Task: estimate the transition-state theory on r²SCAN+rVV10 result for the reaction Hf(NMe2)4 → Hf(NMe2)3* + NMe2* (Hf(NMe2)4 = tetrakis(dimethylamido)hafnium) at a full inhibitor layer of (tert-butyl)(dimethylamino)dimethylsilane (bound by SiMe2(tBu)(NMe2) → SiC8H20N* + ½ H2; 2.0 per nm²) on clean tungsten (110) surface (cell footprint 1.48 nm², gas pressure set to 10 Pa) (remark: not checked against measurements; a higher saddle may lie on the way; the inhibitors move aside, over an unknown barrier; the product can fall back, so it assumes a further step that takes 1 s; with estimated vibrations).
Answer: log₁₀ of the net reaction rate per surface site (s⁻¹) at 150 °C, side reactions ignored -36.6, log₁₀ of the net reaction rate per surface site (s⁻¹) at 250 °C, side reactions ignored -33.1 and log₁₀ of the net reaction rate per surface site (s⁻¹) at 350 °C, side reactions ignored -31.0

Task: estimate the transition-state theory on r²SCAN+rVV10 result for the reaction [C4H9S]* + Si2Cl6 → Cl* + [C4H9S]Si(SiCl3)Cl2 at a full inhibitor layer of butanethiol (bound by BuSH → C4H9S* + ½ H2; 5.6 per nm²) on clean TiN(100) surface (cell footprint 1.78 nm², gas pressure set to 10 Pa) (remark: not checked against measurements; from a constrained structure, not a true saddle; the final products' energy is unknown; the reference layer relaxed to a lower form; the top may be a constrained point on the way into the layer; with estimated vibrations).
Answer: log₁₀ of the net reaction rate per surface site (s⁻¹) at 250 °C, side reactions ignored -32.0, log₁₀ of the net reaction rate per surface site (s⁻¹) at 400 °C, side reactions ignored -25.2 and log₁₀ of the net reaction rate per surface site (s⁻¹) at 550 °C, side reactions ignored -20.8

Task: estimate the transition-state theory on optB88-vdW//r²SCAN+rVV10 result for the reaction O-H* + HfCp(OMe)3 → O-Hf(C5H5)(OMe)2* + MeOH (HfCp(OMe)3 = (cyclopentadienyl)trimethoxohafnium) at a full inhibitor layer of (dimethylamino)trimethylsilane (bound by SiMe3(NMe2) + H* → SiC3H9* + C2H7N; 2.5 per nm²), less one molecule per cell, on non-crystalline HfO2 with 6.7 surface OH groups per square nanometer (cell footprint 1.19 nm², gas pressure set to 10 Pa) (remark: not checked against measurements; one patch of a glass that a learned potential made; with estimated vibrations).
Answer: log₁₀ of the net reaction rate per surface site (s⁻¹) at 150 °C, side reactions ignored 0.5, log₁₀ of the net reaction rate per surface site (s⁻¹) at 250 °C, side reactions ignored 0.1 and log₁₀ of the net reaction rate per surface site (s⁻¹) at 350 °C, side reactions ignored -0.5

Q: What does transition-state theory on optB88-vdW//r²SCAN+rVV10 give for the reaction O-H* + Hf(MeCp)2Me(OMe) → O-Hf(MeCp)2Me* + MeOH (Hf(MeCp)2Me(OMe) = methoxo(methyl)bis(methylcyclopentadienyl)hafnium) on dried a-SiO2 with strained, exposed Si sites and 1.4 free OH/nm² (cell footprint 1.45 nm², gas pressure set to 10 Pa) (remark: r2SCAN+rVV10 missed its lab check on sticking probabilities; one patch of a glass that a learned potential made; the slab has a lower form; with estimated vibrations)?
A: The log₁₀ of the net reaction rate per surface site (s⁻¹) at 150 °C, side reactions ignored is -2.4, the log₁₀ of the net reaction rate per surface site (s⁻¹) at 250 °C, side reactions ignored is 0.5, the log₁₀ of the net reaction rate per surface site (s⁻¹) at 350 °C, side reactions ignored is 1.5 and the log₁₀ of the net reaction rate per surface site (s⁻¹) at 450 °C, side reactions ignored is 0.7.

Q: What does transition-state theory on optB88-vdW//r²SCAN+rVV10 give for the reaction C3H8ClSi* → CH2* + C2H6ClSi* at a full inhibitor layer of chlorotrimethylsilane (bound by SiMe3Cl → SiC3H8Cl* + ½ H2; 2.5 per nm²) on bare Ru(0001) (1.57 nm² cell) (remark: r2SCAN+rVV10 missed its lab check on layers' densities and losses; faster ways of decomposing weren't searched; some of the layer's molecules broke further as it was packed; the product can fall back, so it assumes a further step that takes 1 s; the products may lie far above their lowest places; with estimated vibrations)?
A: The log₁₀ of the net reaction rate per surface site (s⁻¹) at 150 °C, side reactions ignored is 2.0, the log₁₀ of the net reaction rate per surface site (s⁻¹) at 250 °C, side reactions ignored is 1.4, the log₁₀ of the net reaction rate per surface site (s⁻¹) at 350 °C, side reactions ignored is 1.0 and the log₁₀ of the net reaction rate per surface site (s⁻¹) at 450 °C, side reactions ignored is 0.7.

Task: estimate the transition-state theory on rev-vdW-DF2//r²SCAN+rVV10 result for the reaction [C4H9S]* + Ta(NtBu)(NMe2)3 → NMe2* + [C4H9S]Ta(NtBu)(NMe2)2 (Ta(NtBu)(NMe2)3 = (tert-butylimido)tris(dimethylamido)tantalum) at a full inhibitor layer of butanethiol (bound by BuSH → C4H9S* + ½ H2; 5.9 per nm²) on bare Mo(110) (1.54 nm² cell, gas at 10 Pa) (remark: not checked against measurements; a surface atom is drawn up, over an unknown barrier; an inhibitor lifts off the surface, over an unknown barrier; from a constrained structure, not a true saddle; the final products' energy is unknown; with estimated vibrations).
Answer: log₁₀ of the net reaction rate per surface site (s⁻¹) at 150 °C, side reactions ignored -105.1, log₁₀ of the net reaction rate per surface site (s⁻¹) at 250 °C, side reactions ignored -86.2 and log₁₀ of the net reaction rate per surface site (s⁻¹) at 350 °C, side reactions ignored -73.4

Task: estimate the transition-state theory on HSE06-D3(BJ)//r²SCAN+rVV10 result for the reaction MoF6 → MoF5(Cl)* + F* (in which the surface's Si-Cl bond parts, with what it took from the surface in brackets) on β-Si3N4(0001) surface with 6.0 Cl atoms and 6.0 NH groups per nm² (cell footprint 1.50 nm², gas pressure set to 10 Pa) (remark: r2SCAN+rVV10 missed its lab check on sticking probabilities; a product has no bond to the surface, and might desorb).
Answer: log₁₀ of the net reaction rate per surface site (s⁻¹) at 150 °C, side reactions ignored -20.3, log₁₀ of the net reaction rate per surface site (s⁻¹) at 250 °C, side reactions ignored -16.5, log₁₀ of the net reaction rate per surface site (s⁻¹) at 350 °C, side reactions ignored -13.9 and log₁₀ of the net reaction rate per surface site (s⁻¹) at 450 °C, side reactions ignored -12.0